TaHf2W3 (space group P4/mmm); OFR2; formation energy from the elements: 0.10 eV/atom
SrBa$_2$As$_2$ (space group P$\bar{3}$m1, trigonal); RPA@r2SCAN; formation energy from the elements: -1.23 eV/atom
CuSr$_2$ (space group Fm$\bar{3}$m, cubic); PBEsol; formation energy from the elements: 0.12 eV/atom
GaZnTi$_2$ (space group I4/mmm, tetragonal); MACE-MPA-0 (machine-learned potential); formation energy from the elements: -0.36 eV/atom